Ti_Al at the Σ3 (111)[11̄0] STGB in CsCl-type NiAl, replacing the most tightly squeezed aluminum atom, one solute atom for every 0.57 nm²; r2SCAN meta-GGA (remark: not checked against measurements); segregation energy from a substitutional site in bulk NiAl (negative if bound): 0.10 eV